Simulation summary

Q: What does the Bethe-Salpeter equation (on r2SCAN's bands) give for CaZrTi2O7 (P-1)?
A: The Eb^BSE (lowest singlet exciton) is 0.885 eV, the E(S1) − E(T1) is 105.5 meV, the oscillator strength of the first bright exciton along its strongest polarization direction is 0.86 per nm³, the total oscillator strength f_tot of the first bright exciton is 0.29 per nm³, the offset above S1 of the lowest singlet exciton that is not optically dark is 1 meV and the energy offset ΔE of the lowest optically bright exciton from the lowest singlet state is 1 meV.

Q: What does r²SCAN give for orthorhombic NbCuGa (Amm2)?
A: The total magnetic moment per atom is 0.00 μB per atom.